Task: estimate the r²SCAN result for orthorhombic PtMgSi (Pnma).
Answer: formation energy -0.77 eV/atom

Task: estimate the BEEF-vdW result for Li3Rh2Zn4 (P-3m1).
Answer: formation energy -0.37 eV/atom

Task: estimate the r²SCAN+U result for CuCrTeO6 (P312).
Answer: formation energy -1.30 eV/atom

Task: estimate the r²SCAN result for Hf2TlC (P63/mmc) (no spin).
Answer: formation energy -0.72 eV/atom

Q: What does r²SCAN give for orthorhombic Ga₈Ni₃Dy₃ (Immm)?
A: The formation energy is -0.64 eV/atom.

Q: What does r²SCAN give for orthorhombic Ga₄Ni₂Lu₃ (Pnma)?
A: The formation energy is -0.67 eV/atom.

Q: What does r²SCAN+D4 give for monoclinic WNb₃Se₈ (Cm)?
A: The formation energy is -0.91 eV/atom.

Task: estimate the r²SCAN result for rhombohedral Ba₂NF (R-3m).
Answer: formation energy -1.97 eV/atom

Q: What does r²SCAN give for monoclinic Ta₂ScLuO₈ (P2)?
A: The formation energy is -3.49 eV/atom.

Q: What does r²SCAN give for trigonal Sn₁₈RuHf₃₆P₁₇ (P-3m1) (treated as non-magnetic)?
A: The formation energy is -0.84 eV/atom.

Task: estimate the r²SCAN result for tetragonal Sn₂Cu₂Sm (P4/nmm).
Answer: formation energy -0.43 eV/atom

Q: What does r²SCAN+rVV10 give for tetragonal Th₂Ge (I4/mcm)?
A: The formation energy is -0.64 eV/atom.

Task: estimate the r²SCAN+rVV10 result for triclinic Na₆ZnZr₃Si₂O₂₄P₄ (P1).
Answer: formation energy -2.80 eV/atom

Q: What does HSEsol give for brownmillerite-type In₂Sr₂O₅?
A: The formation energy is -2.23 eV/atom.

Q: What does r²SCAN give for trigonal TiBaTeO₆ (P-31c)?
A: The formation energy is -2.45 eV/atom.

Q: What does r²SCAN give for SiTe (R3m)?
A: The formation energy is 0.26 eV/atom.

Task: estimate the r²SCAN result for orthorhombic BaKPO₄ (Pnma).
Answer: formation energy -2.90 eV/atom

Task: estimate the r²SCANh result for rhombohedral WTi₁₅S₃₂ (R-3m) (treated as non-magnetic).
Answer: formation energy -1.45 eV/atom

Task: estimate the r²SCAN result for orthorhombic Pt₅RbGe₃ (Cmcm).
Answer: formation energy -0.45 eV/atom

Task: estimate the r²SCAN result for ErNiSi3 (Cmmm).
Answer: formation energy -0.71 eV/atom

Task: estimate the r²SCAN+rVV10 result for ReTe2Cl4 (I-4).
Answer: formation energy -0.67 eV/atom

Task: estimate the r²SCAN+rVV10 result for monoclinic PdGeTe₄ (P2/m).
Answer: formation energy -0.17 eV/atom

Q: What does r²SCAN+rVV10 give for monoclinic BiSe₂ (C2/m)?
A: The formation energy is -0.35 eV/atom.

Q: What does r²SCAN give for cubic SnNi₄Sc (F-43m)?
A: The formation energy is -0.38 eV/atom.

Q: What does r²SCAN+rVV10 give for rhombohedral Sn₄AgSe₈ (R-3m)?
A: The formation energy is -0.41 eV/atom.

Q: What does r²SCAN give for orthorhombic Sc₅Ge₂Sb₂ (Cmce)?
A: The formation energy is -1.03 eV/atom.

Q: What does r²SCAN0 give for trigonal MoBe₃₅O₃₆ (P3m1)?
A: The formation energy is -2.90 eV/atom.

Task: estimate the HSE06 result for tetragonal SnLi₂F₆ (P4₂/mnm).
Answer: formation energy -2.85 eV/atom

Q: What does r²SCAN+U give for trigonal V₂Al₄O₉ (P-3c1)?
A: The formation energy is -3.07 eV/atom.

Task: estimate the r²SCAN+rVV10 result for orthorhombic CoHo₅Sb₂ (Pnma).
Answer: formation energy -0.81 eV/atom

Q: What does r²SCAN give for monoclinic InNaGe₂O₆ (C2/c)?
A: The formation energy is -1.91 eV/atom.

Task: estimate the HSE06+D3 result for rhombohedral Al₂MgS₄ (R-3m).
Answer: formation energy -1.34 eV/atom